First-principles data

bare (110)-oriented molybdenum surface, surface Mo atom (bonded to 10 Mo, and to O of the adsorbate; 0.1 Å above the adsorbate-free surface's top heavy atom; one of 3 alike) beside reacted MoO2Cl2 (split into ClMo (on Mo), 2 × O (on Mo) and Cl (on Mo)), at a coverage of 0.89/nm² by RPBE ΔSCF on r2SCAN+rVV10 geometries (remark: its lab check passed, but had no case like this; other products may be lower) => Mo 3d5/2 core-level binding energy relative to E_F (calibrated against one experimental peak) 227.95 eV, ΔBE(Mo 3d5/2) vs. the substrate peak 0.05 eV